Compound; System; Functional; Remark; Result
(001) face of silicon (2×1 structure, rest of the surface covered with H); band of the umbrella of SiH3 bonded to Ge (one mode per cell) at the reacting site after the step SiH3Cl(g) → SiH3* + Cl* (at neighbouring atoms of two dimers in one row (bare Ge and bare Ge)), in-plane cell area of 2.4 nm²; rev-vdW-DF2; "not checked against measurements; the product may have lower forms"; infrared intensity (per cell, field normal to the surface) 120 km/mol
amorphous SiO2 surface with 4.1 OH groups per nm²; "band of the bend of CH bonded to two C (the 3rd highest in wavenumber of 6 such; 2 modes per cell) at the reacting site after the step O-H* + SiPh(OMe)3 → O-SiPh(OMe)2* + MeOH, in-plane cell area of 1.5 nm²"; rev-vdW-DF2; "not checked against measurements; one small patch, and a learned potential made the glass; the product may have lower forms"; infrared intensity (per cell, field normal to the surface) 0.0 km/mol
β-Si3N4(0001) with 6.0 NH2 and 6.0 NH per nm²; "band of the N-N stretch of NH2 bonded to N (mixed with the skeletal bend at Mo bonded to four F and two N; one mode per cell) at the reacting site after the step N-MoF5* + N2H4 → N-MoF4(NHNH2)* + HF (earlier: MoF6 binds at N-H and loses F as HF; one surface proton had also moved), 1.5 nm² cell"; PBEsol; "not checked against measurements; the product may have lower forms"; infrared intensity (per cell, field normal to the surface) 15 km/mol
α-Al2O3(0001) (hydroxylated, bridging OH: 15.3 nm⁻²); "band of the O-H stretch of hydrogen-bonded OH bonded to two Al (the higher in wavenumber of 2 such; one mode per cell) at the reacting site after the step O-H* + SiMe3(NMe2) → O-SiMe3* + HNMe2, in-plane cell area of 1.4 nm²"; PBEsol; "not checked against measurements; the product may have lower forms; rough, from few k-points"; infrared intensity (per cell, summed over both in-plane directions) 760 km/mol